Simulation summary

crystal & space group & case & method & remark & result \\
\hline
La2Ir & - & (10-10) film, about 11 Å thick, with Ce for the outermost La & GGA-PBEsol & - & nearest-neighbor distance averaged over all atoms 2.744 angstrom; thickness between the outermost atoms 8.890 angstrom; d_NN between a substituted site and the rest of the film 2.638 angstrom \\
MgCdZnS3 & P63mc & (10-10) surface, 10.3 Å film & LDA & doubtful: the gap is so narrow that the bands may be crossed or inverted & theoretical bandgap energy 0.05 eV \\
tetragonal Ir2BaAs2 & I4/mmm & (100) surface plane, film 8.1 angstroms in thickness & r²SCAN+D3(BJ)-ATM+SOC & - & N(E) within ~0.2 eV of E_F 0.328 states/eV per atom \\
PtNi4CuAl4 & Amm2 & (010) surface, 5.7 Å film & r²SCAN & - & N(E) within ~0.2 eV of E_F 0.576 states/eV per atom \\